With r²SCAN, we obtain for tetragonal BaCaAg2 (P4/mmm, No. 123) a resistivity–mean free path product along the worst axis of 15.5 ×10⁻¹⁶ Ω m².

Calculations on rhombohedral Gd6AmO12 (R-3, No. 148) with r²SCAN yield a magnetic moment of 0.00 μ_B/atom.